Task: estimate the DFT (r2SCAN) result for AlFeTh (P$\bar{6}$2m).
Answer: total magnetic moment per atom 0.00 μ_B/atom

Task: estimate the DFT (PBE) result for CsCl-type ruthenium monosilicide.
Answer: total magnetic moment per atom 0.00 μ_B/atom

Q: What does hybrid DFT (HSE06) give for KPbSb (P63mc)?
A: The total magnetic moment per atom is 0.00 μ_B/atom.

Q: What does DFT (r2SCAN) give for CrLiSe (P4/nmm)?
A: The total magnetic moment per atom is 0.00 μ_B/atom.

Task: estimate the DFT (PBE) result for TaTi$_2$N$_3$ (Immm).
Answer: total magnetic moment per atom 0.00 μ_B/atom

Q: What does DFT (r2SCAN) give for Ni$_3$YB (Imma)?
A: The total magnetic moment per atom is 0.00 μ_B/atom.

Task: estimate the r2SCAN+U result for PdNiKF$_5$ (Amm2).
Answer: total magnetic moment per atom 0.00 μ_B/atom

Q: What does DFT (PBE) give for Ruddlesden–Popper cesium tetrachlorocadmate (I4/mmm)?
A: The total magnetic moment per atom is 0.00 μ_B/atom.

Task: estimate the DFT (r2SCAN) result for perovskite-type Rh$_3$CeB.
Answer: total magnetic moment per atom 0.04 μ_B/atom

Task: estimate the hybrid DFT (HSE06) result for CaBe4CdAs4 (P-3m1).
Answer: total magnetic moment per atom 0.00 μ_B/atom

Q: What does DFT (r2SCAN) give for cuprous chromite (R$\bar{3}$m)?
A: The total magnetic moment per atom is 0.00 μ_B/atom.

Q: What does optB86b-vdW give for tetragonal thallium monosulfide (I4/mcm)?
A: The total magnetic moment per atom is 0.00 μ_B/atom.

Q: What does r2SCAN+U give for monoclinic FeMoO4·H2O (C2/c)?
A: The total magnetic moment per atom is 0.00 μ_B/atom.

Task: estimate the r2SCAN+rVV10 result for PdO$_2$H$_2$ (P$\bar{3}$m1).
Answer: total magnetic moment per atom 0.00 μ_B/atom

Task: estimate the r2SCAN+rVV10 result for Th$_2$P$_2$Te (P$\bar{3}$m1).
Answer: total magnetic moment per atom 0.00 μ_B/atom

Q: What does r2SCAN+rVV10 give for Zn$_3$Cs$_2$Si$_2$Se$_8$ (C2)?
A: The total magnetic moment per atom is 0.00 μ_B/atom.